First-principles data

InGaSSe, sheet, two layers, parallel, S over Se | vdW-DF2 | calculated E_g^dir: 1.372 eV
plumbous bromide, two-dimensional structure, untwisted bilayer, Br over a subsurface Br site of the other layer | r2SCAN | calculated E_g^dir: 3.193 eV
ZrSSe, two-dimensional structure, bilayer, 180° twist, S on top of Se | LDA | calculated E_g^dir: 0.998 eV
SnZnSe2, two-dimensional structure | HSE03 | calculated E_g^dir: 1.888 eV
indium(II) sulfide, two-dimensional structure, bilayer, 0° twist, S atop S | PBE+D3(BJ) | calculated E_g^dir: 1.602 eV
ZrS2, sheet, two layers, turned 180°, S over a deeper S | HSEsol | calculated E_g^dir: 2.487 eV
cadmium dichloride, two-dimensional structure, bilayer, parallel stacking, Cl over Cd | HSE06@PBE | calculated E_g^dir: 5.091 eV
Ga2SeS, sheet, two layers, parallel, S over Ga | rSCAN | calculated E_g^dir: 2.201 eV
CdInAlS4, two-dimensional structure, bilayer, 180° twist, S above subsurface S | r²SCAN+rVV10 | calculated E_g^dir: 1.354 eV
MoTe2, sheet, two layers, turned 180°, Te over Mo | r²SCAN+rVV10 | calculated E_g^dir: 1.236 eV
diantimony triselenide, two-dimensional structure, bilayer, parallel stacking, Se over Sb | PBE+D3(BJ) | calculated E_g^dir: 0.404 eV
WSeTe, sheet, two layers, turned 180°, Te over a hollow | HSE06@PBE | calculated E_g^dir: 1.557 eV